Task: estimate the r2SCAN result for Sc5Nb2O12 (space group C2/m, #12).
Answer: avg. 1NN shell distance (Sc site) 2.215 Å